When tetragonal Sr2ZnO2BrCl (I4mm, no. 107) is calculated with r²SCAN, the average partial charge on strontium by Bader partitioning is 1.59 e, the average partial charge on zinc by Bader partitioning is 1.24 e, the average partial charge on oxygen by Bader partitioning is -1.41 e, the average partial charge on bromine by Bader partitioning is -0.79 e and the average partial charge on chlorine by Bader partitioning is -0.81 e. We ran r²SCAN on trigonal Sc4Ir2Cu3 (P-3m1, no. 164) and found that its average partial charge on scandium by Bader partitioning is 1.54 e, its average partial charge on iridium by Bader partitioning is -2.15 e and its average partial charge on copper by Bader partitioning is -0.62 e. When AuSbSe (Cm) is calculated with r2SCAN+rVV10, the average partial charge on gold by Bader partitioning is -0.31 e, the average partial charge on antimony by Bader partitioning is 0.74 e and the average partial charge on selenium by Bader partitioning is -0.43 e. When As2TeSe2 (C2/m) is calculated with r2SCAN+rVV10, the average partial charge on arsenic by Bader partitioning is 0.44 e, the average partial charge on tellurium by Bader partitioning is -0.03 e and the average partial charge on selenium by Bader partitioning is -0.42 e. We ran r2SCAN+rVV10 on triclinic C17H16ClN2O2P (P-1, no. 2) and found that its average partial charge on carbon by Bader partitioning is 0.00 e, its average partial charge on hydrogen by Bader partitioning is 0.16 e, its average partial charge on phosphorus by Bader partitioning is 3.49 e, its average partial charge on oxygen by Bader partitioning is -1.54 e, its average partial charge on nitrogen by Bader partitioning is -1.37 e and its average partial charge on chlorine by Bader partitioning is -0.23 e. When tetragonal SrNiPtSi2 (I-4m2, no. 119) is calculated with r²SCAN, the average partial charge on strontium by Bader partitioning is 1.38 e, the average partial charge on nickel by Bader partitioning is -0.27 e, the average partial charge on platinum by Bader partitioning is -1.65 e and the average partial charge on silicon by Bader partitioning is 0.27 e. We ran r²SCAN on monoclinic V5Mo2 (C2/m, no. 12) and found that its average partial charge on vanadium by Bader partitioning is 0.37 e and its average partial charge on molybdenum by Bader partitioning is -0.93 e. When Fr4HgAs2 (R-3m) is calculated with r2SCAN+rVV10, the average partial charge on francium by Bader partitioning is 0.69 e, the average partial charge on mercury by Bader partitioning is -0.35 e and the average partial charge on arsenic by Bader partitioning is -1.20 e.